Calculated properties

Calculations on monoclinic Ba2YTe3 [C2/m, #12] with r2SCAN+rVV10 yield a field gradient Vzz (Y) of 0.45 ×10²¹ V/m² and a field gradient's asymmetry (Y) of 0.63.
With r²SCAN, we obtain for orthorhombic SrMgAl2Sn [Imm2, #44] a field gradient Vzz (Sr) of 2.32 ×10²¹ V/m², a field gradient's asymmetry (Sr) of 0.12, a quadrupole coupling size (Sr) of 17.1 MHz, a highest NQR line (Sr) of 2.85 MHz, a field gradient Vzz (Mg) of -0.85 ×10²¹ V/m² and a field gradient's asymmetry (Mg) of 0.61.
Calculations on Sc3AgC [I4/mcm] with r²SCAN yield a field gradient Vzz (Ag) of -0.36 ×10²¹ V/m², a field gradient's asymmetry (Ag) of 0.00 and a field gradient Vzz (C) of 0.02 ×10²¹ V/m².
Calculations on cubic La3Fe4Ga4 [I-43m, #217] with r²SCAN yield a field gradient Vzz (Ga) of -7.86 ×10²¹ V/m², a field gradient's asymmetry (Ga) of 0.17, a quadrupole coupling size (Ga) of 32.5 MHz and a highest NQR line (Ga) of 16.3 MHz.
Calculations on monoclinic Na3YPa2Te6 [C2/m, #12] with r2SCAN+rVV10 yield a field gradient Vzz (Y) of -0.32 ×10²¹ V/m² and a field gradient's asymmetry (Y) of 0.04.
With r2SCAN+U, we obtain for Co2O3F [Cmce] a field gradient Vzz (F) of -9.64 ×10²¹ V/m² and a field gradient's asymmetry (F) of 0.64.
With r²SCAN, we obtain for hexagonal Sc2TiZn6 [P6/mmm, #191] a field gradient Vzz (Sc) of -2.66 ×10²¹ V/m², a field gradient's asymmetry (Sc) of 0.00, a quadrupole coupling size (Sc) of 14.2 MHz, a highest NQR line (Sc) of 3.04 MHz, a field gradient Vzz (Ti) of -4.01 ×10²¹ V/m² and a field gradient's asymmetry (Ti) of 0.00.
With r2SCAN+rVV10, we obtain for monoclinic C2H10Cl2N2 [P21/c, #14] a field gradient Vzz (Cl) of 1.01 ×10²¹ V/m², a field gradient's asymmetry (Cl) of 0.93, a quadrupole coupling size (Cl) of 2.00 MHz and a highest NQR line (Cl) of 1.14 MHz.